crystal & symmetry & lab value & theory & remark & result \\
\hline
RaBaCoF$_6$ & I4mm & - & r²SCAN & - & volume per atom 16 Å3/atom \\
CsDyZnTe$_3$ & Cmcm & band gap 2.12 eV (orthorhombic, approximate) & HSE06 & 4f levels left out & computed minimum direct band gap 2.11 eV \\